gas-phase reaction e + TaHF4 → TaF4 + H⁺ + 2e | CCSD(T)//ωB97X-D3(BJ) (remark: not checked against measurements) | thermodynamic energy threshold E_thr at 0 K: 16.53 eV
InGaZnO4 in the amorphous phase, O atom (bonded to 2 In and 1 Ga; 2.53 Å from the defect) at an O vacancy holding two H (charge +2; as one H on metal and a hydroxyl; the missing O was bonded to 2 Ga and 1 Zn; nearest metals Ga at 1.8 Å, Ga at 1.9 Å, Zn at 2.5 Å, Zn at 3.9 Å and Ga at 3.9 Å) | LAK on r2SCAN geometries (remark: such values missed their lab check; a learned potential made the glass) | ¹⁷O quadrupolar coupling constant C_Q: 4.01 MHz
the gas-phase reaction Ir(C5Me5)(CO)2 + NH3 → Ir(NH2)(CO)2 + C5Me5H | PBE0-D3(BJ) (remark: not checked against measurements; the saddle lies below the separated products; the barrier from the reactants' complex may be much higher) | Δ‡H (one step, 298 K, from separated reactants): 130.8 kJ/mol | Eyring activation entropy of one step at 298 K and 1 bar, with separated reactants as reference: -160 J/(mol K)
zirconium titanium oxide ZrTi2O [Cmmm], axes c < a < b | PBEsol | unit-cell edge length a: 4.609 Å | b: 8.334 Å | unit-cell parameter c: 3.002 Å
Al [Fm-3m], Cu-H pair (Cu on Al's site and interstitial H), 108-site supercell, 1.80 Å apart, sharing no host neighbours, H beside 3 Al | r²SCAN | relaxation volume difference ΔΩ_rel (pair minus sum of isolated defects): 0.5 Å3 | largest shift in position of any host atom: 0.07 Å | partial charge on copper from Bader analysis: -0.94 e | d_min(Cu-Al): 2.59 Å | displacement of Cu from the ideal lattice site: 0.29 Å | partial charge on hydrogen from Bader analysis: -0.95 e
gas-phase dissociative electron attachment e⁻ + ZrCl3(NEtMe) → ZrCl3⁻ + NEtMe | PBE0-D3(BJ)//ωB97X-D3(BJ) (remark: not checked against measurements; a ground state's spin is unsure) | thermodynamic energy threshold E_thr at 0 K: 2.49 eV
gas-phase reaction Si(CH3)3(NHSi(CH3)3) + HOSiH2OSiH2OH → Si(CH3)3(OSiH2OSiH2OH) + Si(CH3)3(NH2), second reactant: a molecular model of a pair of neighbouring silanols; surface modeled: silica | transition-state theory with Eckart tunneling on PBE0-D3(BJ)//ωB97X-D3(BJ) (remark: not checked against measurements; a proton relay through the neighboring OH wasn't searched, and can be far lower) | log₁₀ of the rate coefficient in cm³ molecule⁻¹ s⁻¹ at 100 °C in the high-pressure limit: -24.9 | log₁₀ of the rate coefficient in cm³ molecule⁻¹ s⁻¹ at 200 °C in the high-pressure limit: -23.5 | log₁₀ of the rate coefficient in cm³ molecule⁻¹ s⁻¹ at 300 °C in the high-pressure limit: -22.6 | log₁₀ of the rate coefficient in cm³ molecule⁻¹ s⁻¹ at 400 °C in the high-pressure limit: -21.9
h-BN, point defect Ca_B | HSE06 (remark: the host's gap may be too narrow; not checked against measurements) | (+/0) CTL above the VBM: 1.30 eV | donor ionization energy (+/0): 4.22 eV | acceptor ionization energy (0/−): 2.30 eV | (0/−) CTL below the CBM: 3.22 eV
product complex for the gas-phase protonolysis reaction GaF3 + HI → GaF2I + HF, singlet | ωB97X-D3(BJ) | r(H–F) for the bond made in the reaction: 0.95 Å | bond order (Mayer) of the H–F bond formed on going from reactants to products: 0.87
gas-phase negative ion formation via e⁻ + NbF2Cl → NbF2 + Cl⁻ | PBE0-D3(BJ)//ωB97X-D3(BJ) (remark: not checked against measurements) | thermodynamic energy threshold E_thr at 0 K: 0.85 eV
undercoordinated N atom with a dangling bond and back bonds to two Ga and one Al near the interface between Al2O3 and (0001) Al0.25Ga0.75N, 1.1 Å into the Al0.25Ga0.75N from interface 2, the N face, (000-1), of Al0.25Ga0.75N against Al2O3, total charge 0, reaction: N• + H2 → N-H + H | r2SCAN+rVV10 (remark: one path at one site in one model; a doubtful saddle; no saddle lies above both ends; not checked against measurements) | Ea,rev: 0.54 eV
the gas-phase dissociative electron attachment e⁻ + C6F12O → (CF3)2CFCO⁻ (as loosely held pieces) + C2F5, parent molecule: perfluoro(2-methyl-3-pentanone) | PBE0-D3(BJ)//ωB97X-D3(BJ) (remark: not checked against measurements) | thermodynamic energy threshold E_thr at 0 K: 0.83 eV